HSE06 gives Hf3NbAg4Ge8 (space group I4mm) (remark: doubtful: it includes the strain energy of another functional's geometry) a ΔH$_{f}$ of -0.28 eV per atom.
PBEsol predicts that ZnFeTi$_{4}$ (space group P4/mmm) has a ΔH$_{f}$ of -0.24 eV per atom.
LDA predicts that SnLu$_{2}$Te (space group I-42d) (remark: doubtful: it includes the strain energy of another functional's geometry) has a ΔH$_{f}$ of -0.28 eV per atom.
PBEsol predicts that CdZn$_{2}$Pd$_{3}$Y$_{3}$ (space group Amm2) has a ΔH$_{f}$ of -0.73 eV per atom.
PET-MAD-S 1.6+D3(BJ) (machine-learned potential) predicts that SiTeI (space group C2/m) has a ΔH$_{f}$ of -0.35 eV per atom.
SevenNet-l3i5 (machine-learned potential) predicts that In$_{3}$Rh$_{3}$Nb$_{3}$LiNa$_{2}$ (space group Imm2) (remark: doubtful: it relaxed to a cell whose proportions differ from the given one's by over 8%) has a ΔH$_{f}$ of -0.12 eV per atom.
PBEsol predicts that OsGe (space group P2$_{1}$3) has a ΔH$_{f}$ of 0.07 eV per atom.
PET-OMat-S (machine-learned potential) gives Ag$_{2}$Au$_{6}$CaSr$_{3}$ (space group F222) a ΔH$_{f}$ of -0.64 eV per atom.
LDA gives Zn$_{2}$HfSc (space group Fm-3m) (remark: doubtful: it includes the strain energy of another functional's geometry) a ΔH$_{f}$ of -0.20 eV per atom.
vdW-DF-C09 predicts that Sn$_{4}$NiIr (space group P4/mmm) (remark: doubtful: it includes the strain energy of another functional's geometry) has a ΔH$_{f}$ of -0.15 eV per atom.
OFR2 predicts that ZnAgSrSi$_{2}$ (space group I-4m2) (remark: doubtful: it includes the strain energy of another functional's geometry) has a ΔH$_{f}$ of -0.34 eV per atom.
PET-MAD-S 1.6 (machine-learned potential) gives Cs$_{5}$F$_{4}$Cl (space group C2/m) a ΔH$_{f}$ of -2.73 eV per atom.
PBEsol predicts that Cu$_{2}$RhNiCa$_{6}$ (space group Pm) has a ΔH$_{f}$ of -0.12 eV per atom.
PBEsol+D3(BJ) gives Sr3Bi2 (space group R-3c) (remark: doubtful: it includes the strain energy of another functional's geometry) a ΔH$_{f}$ of -0.79 eV per atom.
SevenNet-0 (machine-learned potential) predicts that HfRhNiSn (space group F-43m) has a ΔH$_{f}$ of -0.63 eV per atom.
r²SCAN predicts that trimanganese silicide (Mn$_{3}$Si) (space group Pmmn) (remark: doubtful: it includes the strain energy of another functional's geometry) has a ΔH$_{f}$ of -0.04 eV per atom. When Mn3Si (Fm-3m) is measured, the formation enthalpy is -25.6 kcal/mol (298 K).
SOGGA gives ZrHfSiGeO$_{8}$ (space group I-4m2) a ΔH$_{f}$ of -2.94 eV per atom.
LDA predicts that Sn$_{3}$TaS$_{6}$Se$_{2}$ (space group Pm) (remark: doubtful: it includes the strain energy of another functional's geometry) has a ΔH$_{f}$ of -0.58 eV per atom.
PBEsol gives ZnMg$_{2}$O$_{3}$ (space group P2/m) a ΔH$_{f}$ of -2.35 eV per atom.
HSE06 predicts that TiK2BrCl5 (space group #107) has a ΔH$_{f}$ of -1.87 eV per atom.
HSE06 predicts that Ce2YCd9 (space group Immm) (remark: doubtful: it includes the strain energy of another functional's geometry) has a ΔH$_{f}$ of -0.44 eV per atom.
SevenNet-0 (machine-learned potential) gives Sc$_{3}$NdO$_{8}$ (space group Cm) a ΔH$_{f}$ of -2.80 eV per atom.
r²SCAN predicts that Au$_{6}$RhZr$_{2}$ (space group C2/m) has a ΔH$_{f}$ of -0.49 eV per atom.
PBEsol predicts that Co$_{2}$RhLa$_{6}$ (space group P-31m) has a ΔH$_{f}$ of -0.18 eV per atom.
optB88-vdW gives TaPtSe3Te (space group Cm) (remark: doubtful: it includes the strain energy of another functional's geometry) a ΔH$_{f}$ of -0.44 eV per atom.
MACE-MPA-0 (machine-learned potential) gives ZnCdAs2O7 (space group P1) a ΔH$_{f}$ of -1.43 eV per atom.
HSE06 gives PbCs$_{2}$Cl$_{2}$At$_{2}$ (space group I4/mmm) a ΔH$_{f}$ of -1.62 eV per atom.
r²SCAN predicts that SnAgY (space group P6$_{3}$mc) has a ΔH$_{f}$ of -0.68 eV per atom.
AM05 predicts that Mg$_{3}$Ge$_{2}$ (space group P4/mbm) (remark: doubtful: it includes the strain energy of another functional's geometry) has a ΔH$_{f}$ of -0.15 eV per atom.
SOGGA predicts that GaZn$_{2}$Y$_{3}$ (space group P-3m1) (remark: doubtful: it includes the strain energy of another functional's geometry) has a ΔH$_{f}$ of -0.45 eV per atom.
PBEsol gives SnSiO$_{4}$ (space group Cmmm) a ΔH$_{f}$ of -2.12 eV per atom.
LDA predicts that Sr4CaO5 (space group I4/m) (remark: doubtful: it includes the strain energy of another functional's geometry) has a ΔH$_{f}$ of -3.13 eV per atom.